Calculated properties

Calculations on Ge2SiC (P3m1) (biaxial ε∥ = +3%, (0001) plane) with PET-MAD-S 1.6 (machine-learned potential) yield an elastic strain energy of 18.58 meV/atom and a mean in-plane stress (negative in compression) of 5.734 GPa.
Calculations on ordered Mg0.5Zn0.5O (R3m) (biaxial ε∥ = +2.4%, (0001) plane) with PET-MAD-S 1.6 (machine-learned potential) yield an elastic strain energy of 10.58 meV/atom and a mean in-plane stress (negative in compression) of 5.930 GPa.
Calculations on WMoO6 (P4cc) (-1% biaxial strain in the (001) plane) with PBEsol yield an elastic strain energy of 1.874 meV/atom and a mean in-plane stress (negative in compression) of -1.693 GPa.
Calculations on Zn2HfSnN4 (Pc) (-0.75% uniaxial strain along [010]) with PET-MAD-S 1.6 (machine-learned potential) yield an elastic strain energy of 0.416 meV/atom and a stress along the uniaxial loading direction (positive for tension) of -1.286 GPa.
Calculations on CaTiCl5 (C2/c) (ε_[001] = +1.5%, uniaxial) with PET-OMat-S (machine-learned potential) yield an elastic strain energy of 0.971 meV/atom and a stress along the uniaxial loading direction (positive for tension) of 0.756 GPa.
Calculations on TiNbAlC (P-3m1) (under uniaxial strain of +2.4% in the [1-100] direction, other dimensions fixed) with LDA yield an elastic strain energy of 7.891 meV/atom and a stress along the uniaxial loading direction (positive for tension) of 7.716 GPa.
Calculations on ordered Zn0.5Cd0.5Te (P-4m2) (biaxial ε∥ = +3.6%, (001) plane) with PBEsol+D3(BJ)+U yield an elastic strain energy of 11.15 meV/atom and a mean in-plane stress (negative in compression) of 1.612 GPa.
With EAM (force field), we obtain for Fe3Pt4Ni5 (Amm2) (biaxial ε∥ = +4.5%, (010) plane) an elastic strain energy of 40.55 meV/atom and a mean in-plane stress (negative in compression) of 11.74 GPa.
With PBE, we obtain for ordered AlP0.5Sb0.5 (R3m) (+2.4% shear, axes [1-100] and [11-20]) an elastic strain energy of 1.747 meV/atom and a shear stress component of 0.922 GPa.
With Stillinger-Weber (force field), we obtain for Cd2SSe (P3m1) (-4.5% biaxial strain in the (0001) plane) an elastic strain energy of 44.41 meV/atom and a mean in-plane stress (negative in compression) of -6.273 GPa.
Calculations on ordered Hf0.5Ti0.5VO4 (Cm) (biaxial ε∥ = -1.2%, (010) plane) with PET-OMat-S (machine-learned potential) yield an elastic strain energy of 3.511 meV/atom and a mean in-plane stress (negative in compression) of -3.992 GPa.
With r2SCAN, we obtain for calcium-ferrite-type CaCo2O4 (ε_[100] = +0.5%, uniaxial) an elastic strain energy of 0.170 meV/atom and a stress along the uniaxial loading direction (positive for tension) of 1.475 GPa.
Calculations on ordered MgIn0.5Ga1.5O4 (R-3m) (biaxial ε∥ = +1.6%, (0001) plane) with PBEsol yield an elastic strain energy of 5.272 meV/atom and a mean in-plane stress (negative in compression) of 4.958 GPa.
With PBE, we obtain for ZrRuN2 (R-3m) (biaxial ε∥ = -2%, (0001) plane) an elastic strain energy of 17.58 meV/atom and a mean in-plane stress (negative in compression) of -13.32 GPa.
With rigid-ion Morse (force field), we obtain for Sc3AlO6 (Cm) (-1.6% uniaxial strain along [010]) an elastic strain energy of 2.339 meV/atom and a stress along the uniaxial loading direction (positive for tension) of -4.167 GPa.
Calculations on high-temperature clinoenstatite (MgSiO3) (C2/c) (biaxial ε∥ = -3%, (001) plane) with PBE yield an elastic strain energy of 11.99 meV/atom and a mean in-plane stress (negative in compression) of -5.530 GPa.